DFT results

ordered Si0.5Sn0.5 in C2
functional: DFT-HSE06
theoretical E_g^dir: 1.304 eV

Ca4Sn3GeN8 in R-3m
functional: B3LYP
theoretical maximum gap around the Fermi energy: 2.918 eV
theoretical gap between the highest occupied and lowest unoccupied levels: 2.918 eV

Cu3Si in C2/m, neutral Si vacancy, 32-atom cell, Cu-rich
functional: DFT-HSE06
remark: doubtful: it includes the strain energy of another functional's geometry
formation energy: 0.36 eV

MnCo5Al4 in P4/mmm
functional: DFT-r2SCAN
mean density of states in a window of roughly ±0.4 eV centred on E_F: 0.406 states/eV per atom
spin polarisation in the vicinity of the Fermi level: 26.51 %
maximum local spin moment: 3.219 Bohr magnetons